DFT results

Calculations on YCr2ZrO6 in P2_1 with r²SCAN yield a lead of the best altermagnetic order over the best other of -10.2 meV per magnetic atom.
Calculations on ReBr2Cl2 in Fdd2 with r2SCAN+rVV10 yield a bulk modulus of 33 GPa.